Computed values

Task: estimate the DFT (PBEsol) result for TiNb₂TaC₄ [P4/mmm].
Answer: density of states within about 0.4 eV of the Fermi energy 0.325 states/eV per atom

Q: What does RS-DDH give for tantalum replacing molybdenum (Ta_Mo) (site 1 of 2) in SrCaMo₂O₈ [I4̄m2] (1 of 8 replaced)?
A: The computed largest gap near E_F is 4.525 eV, the computed energy gap between occupied and unoccupied states is 2.013 eV, the total magnetic moment per cell is 1 Bohr magnetons and the largest local spin magnetic moment μ_spin is 0.263 Bohr magnetons.

Q: What does v2-sregTM give for the (100) surface of Mg3Hf2TaN6 [C2/m] (19.9 Å film)?
A: The computed E_g is 0.00 eV.

Q: What does DFT (PBEsol) give for a neutral Ba vacancy (site 2 of 2) in NaBa3Ta2O9 [P-3m1] (45-atom cell, from the pure elements)?
A: The E_f is 9.08 eV.

Q: What does HSE06 hybrid DFT give for a neutral hydrogen interstitial defect (Hᵢ) in La₅Sb₃Br [P6₃/mcm] (vs. pure elements, 36 atoms/cell) (remark: doubtful: it includes the strain energy of another functional's geometry)?
A: The E_f is -0.16 eV.

Task: estimate the HSE06 hybrid DFT result for Sr2CaPbSe4 [P2/m].
Answer: computed largest gap near E_F 2.913 eV and computed energy gap between occupied and unoccupied states 2.913 eV

Task: estimate the r2SCAN meta-GGA result for a (112̄0)-oriented surface of CoAg₃Al₃ [R3m] (5.7 Å thick film).
Answer: WF 4.34 eV

Q: What does r2SCAN meta-GGA give for a neutral F interstitial in GaAl4N5 [Cm] (50-atom cell, from the pure elements)?
A: The E_f is 1.25 eV.

Task: estimate the optPBE-vdW result for YLu₃Si₄ [Cm].
Answer: density of states within about 0.4 eV of the Fermi energy 0.491 states/eV per atom and mixing energy relative to YSi and LuSi in the Cmcm structure 5.039 meV atom⁻¹

Q: What does DFT-LDA give for phosphorus replacing oxygen (P_O) in BaBi₂O₆ [P3̄1m] (1 of 18 replaced) (remark: doubtful: it includes the strain energy of another functional's geometry)?
A: The substitutional energy is 1.47 eV.

Q: What does HSE06 hybrid DFT give for YPdGe2 [P21/m]?
A: The computed E_g is 0.00 eV.

Task: estimate the r2SCAN meta-GGA result for a (112̄0)-oriented surface of NiCu₂Al [R3m] (3.9 Å thick film).
Answer: surface formation energy 1.80 J/m^2

Task: estimate the HSE06 hybrid DFT result for a neutral titanium vacancy (V_Ti) in Ti₆Rh₇Al₁₆ [Fm3̄m] (vs. pure elements, 29 atoms/cell) (remark: doubtful: it includes the strain energy of another functional's geometry).
Answer: E_f 3.02 eV

Q: What does DFT (PBEsol) give for a neutral chromium vacancy (V_Cr) in CrRuFeGe [R3m] (32 atoms per supercell) (remark: doubtful)?
A: The total magnetic moment per cell is 1.913 Bohr magnetons.

Task: estimate the HISS result for a (010)-oriented surface of BaSrCrO₄ [P2₁/m] (5.8 Å thick film).
Answer: magnetic moment 0.29 Bohr magnetons per atom

Task: estimate the HISS result for a (010)-oriented surface of tellurium dioxide [Ima2] (13.1 Å thick film).
Answer: computed E_g 4.38 eV
Experimentally, bulk TeO2 (amorphous) has an optical gap of 3.37 eV.

Task: estimate the HSE06 hybrid DFT result for a neutral La vacancy in LiLa2RuO6 [P21/c] (40-atom cell) (remark: not the ground state).
Answer: computed energy gap between occupied and unoccupied states 0.904 eV, total magnetic moment per cell 9 Bohr magnetons and largest local spin magnetic moment μ_spin 1.747 Bohr magnetons

Q: What does r2SCAN meta-GGA give for Ti₂Rh₉Cu [P4/mmm]?
A: The a is 3.802 Å and the c-axis length is 11.40 Å.

Task: estimate the DFT-LDA result for D022 vanadium trialuminide.
Answer: density of states within about 0.4 eV of the Fermi energy 0.308 states/eV per atom

Q: What does r2SCAN meta-GGA give for a neutral molybdenum vacancy (V_Mo) (next to 6 S) in a sheet of Mo₃S₅Te (27 atoms per supercell) (remark: doubtful: the moment doesn't fit the electron count, so bands are partly filled on this k-mesh)?
A: The total magnetic moment per cell is 2.5 Bohr magnetons and the largest local spin magnetic moment μ_spin is 0.210 Bohr magnetons.

Q: What does r²SCAN+D3(BJ)+SOC give for a neutral carbon interstitial defect (Cᵢ) in Mg₆Ir [Cmcm] (42-atom simulation cell, Ir-rich chemical potentials) (remark: doubtful: it includes the strain energy of another functional's geometry)?
A: The E_f is 1.10 eV.

Task: estimate the HSE06 hybrid DFT result for a neutral vanadium-on-niobium antisite in NbV₄In [F4̄3m] (vs. pure elements, 24 atoms/cell) (remark: doubtful: it includes the strain energy of another functional's geometry).
Answer: E_f 0.79 eV

Task: estimate the r²SCAN+SOC result for Ti₂GeN [R3̄m].
Answer: density of states within about 0.4 eV of the Fermi energy 0.649 states/eV per atom

Task: estimate the r2SCAN meta-GGA result for a neutral calcium-on-palladium antisite (Ca_Pd) in Ca₆Pd₂Ge [P31m] (27 atoms per supercell).
Answer: density of states within about 0.4 eV of the Fermi energy 0.598 states/eV per atom

Q: What does DFT-LDA give for the (010) surface of NaNiO2 [Pmmn] (11.3 Å film)?
A: The density of states within about 0.2 eV of the Fermi energy is 0.277 states/eV per atom.

Q: What does N12 give for Co substituting for B in h-BN [P63/mmc] (1 in 24)?
A: The computed energy gap between occupied and unoccupied states is 0.000 eV.

Q: What does r2SCAN meta-GGA give for titanium replacing niobium (Ti_Nb) in NbRh [P4/mmm] (1 of 16 replaced)?
A: The density of states within about 0.4 eV of the Fermi energy is 0.841 states/eV per atom.

Task: estimate the HSE06 hybrid DFT result for pyrite-type GeN₂.
Answer: computed E_g 3.88 eV

Q: What does r2SCAN meta-GGA give for a film with its surfaces parallel to the (001) planes of Mg₅TiIr₆ (~13 Å slab cut parallel to the {110} planes of the cubic parent structure)?
A: The WF is 4.09 eV.

Task: estimate the DFT (PBEsol) result for a neutral molybdenum-on-platinum antisite (Mo_Pt) in NbMo₂Pt [P4₂/mmc] (vs. pure elements, 32 atoms/cell).
Answer: E_f 0.83 eV

Q: What does r2SCAN meta-GGA give for a (010)-oriented surface of NbCoGe [Pnma] (5.6 Å thick film)?
A: The surface formation energy is 2.66 J/m^2.

Task: estimate the HSE06 hybrid DFT result for MgCd₂Hg₂Te₅ [Cm].
Answer: computed largest gap near E_F 1.110 eV and computed energy gap between occupied and unoccupied states 1.110 eV